Simulation summary

Compound, Symmetry, Functional, Formation enthalpy [eV per atom]
tetragonal V₄WIr₅, #123, DFT-r2SCAN, -0.50
tetragonal Ca₂MnPd₄Ge₃, #115, DFT-r2SCAN, -0.68
orthorhombic Mn₂CoPt₅, #55, DFT-r2SCAN, -0.47
trigonal MgSnF₆, #149, DFT-r2SCAN, -3.15
tetragonal CrV₃O₁₀, #115, r2SCAN+U+rVV10, -2.07
hexagonal Hf₄AlC₂Bi, #187, DFT-r2SCAN, -0.70
orthorhombic Sn₃Br₅Cl, #65, r2SCAN+rVV10, -0.83
ZrFe4Zn8, I4/mmm, DFT-r2SCAN, -0.04